{"compound": "N on O's site with added H near the interface of amorphous SiO2 on amorphous InGaZnO4 (model 2)", "system": "3.5 Å into the amorphous InGaZnO4 from interface 2", "method": "HSE06", "remark": "one site in one model; a metastable level; the glass itself may hold the carrier; the passivant doesn't stay bonded at the defect; includes a wider rearrangement of the stack; its depth differs with its charge; this method missed its lab check", "(+3/+2) charge transition level above the a-InGaZnO4 VBM [eV]": 1.88}